Simulation summary

Tricarbonyl(1,3-cyclohexadiene)ruthenium adsorbed on a full inhibitor layer of 3-hexyne (bound by hexyne → C6H9* + ½ H2; 2.8 per nm²), less one molecule per cell, on bare TiN(100) surface (cell footprint 1.78 nm²) was studied in r²SCAN+rVV10, where its d(O_ads–Ti_surf), shortest equals 2.27 Å, its Ru height of the precursor above the pristine layer's top heavy atom equals 0.1 Å and its Bader net charge of the adsorbate equals -0.08 e.